DFT results

hydroxylated α-cristobalite SiO2(101) (single silanols, 4.9 OH/nm²), band of the O-H stretch of hydrogen-bonded OH bonded to Si (one mode per cell) at the reacting site after the step O-HfCl3* + N2H4 → O-HfCl2(NHNH2)* + HCl (earlier: HfCl4 binds at O-H and loses Cl as HCl), 1.6 nm² surface cell; r²SCAN+rVV10 (remark: the product may have lower forms); average length of the bonds undergoing the stretching vibration 0.986 Å; interatomic force constant along the bond axis, from the Cartesian Hessian 37.6 eV/Å²; H-bond length d(H···N) 1.83 Å
clean Si(001)-2×1, band of the Ge-Si stretch of SiH2 bonded to C and Ge (one mode per cell) at the reacting site after the step SiH3CH3(g) → SiH2CH3* + H* (at neighbouring atoms of two dimers in one row (bare Ge and bare Ge)), 2.4 nm² cell; rev-vdW-DF2 (remark: the product may have lower forms); average length of the bonds undergoing the stretching vibration 2.389 Å
β-Si3N4(0001) with 6.0 NH2/nm² and 6.0 NH/nm², band of the N-H stretch of weakly hydrogen-bonded NH2 bonded to Hf and Si (one mode per cell) at the reacting site before the step N-HfCl3* + NH3 → N-HfCl2(NH2)* + HCl (earlier: HfCl4 binds at N-H and loses Cl as HCl), 1.5 nm² surface cell; r²SCAN+rVV10; average length of the bonds undergoing the stretching vibration 1.026 Å; interatomic force constant along the bond axis, from the Cartesian Hessian 36.2 eV/Å²; H-bond length d(H···Cl) 2.21 Å
hydroxylated α-Al2O3(0001) (15.3 bridging OH/nm²), band of the antisymmetric C-H stretch of CH3 bonded to N (the lower in wavenumber of 2 such; 2 modes per cell) at the reacting site after the step O-H* + SiMe2(NMe2)2 → O-SiMe2(NMe2)* + HNMe2, 1.4 nm² surface cell; r²SCAN+rVV10 (remark: the product may have lower forms); average length of the bonds undergoing the stretching vibration 1.100 Å; interatomic force constant along the bond axis, from the Cartesian Hessian 27.8 eV/Å²